Simulation summary

crystal & symmetry & case & method & remark & activation energy for oxygen migration in all three dimensions by the vacancy mechanism, calculated with HSE06 [eV] \\
\hline
orthorhombic BiInO4 & Cmmm, no. 65 & - & HSE06 (on a learned potential's structures, which DFT didn't relax again where its forces were small, with any size correction from that potential's own relaxations, and in HSE06's lattice) & here with no correction for the supercell's size & 1.24 \\
Ba3ZrTi2O9 & P-3m1 & ion: O, by: vacancy, directions: 3 & a search for hops corrected in HSE06 (with a learned potential, which alone relaxed some or all structures) & here with no correction for the supercell's size & 1.17 \\
rhombohedral AlVO3 & R-3, no. 148 & - & a search for hops corrected in HSE06 (with a learned potential, which alone relaxed some or all structures) & - & 1.37 \\
rhombohedral Ca2Hf7O16 & R-3, no. 148 & ion: O, by: vacancy, directions: 3 & a search for hops corrected in HSE06 (with a learned potential, which alone relaxed some or all structures) & - & 2.06 \\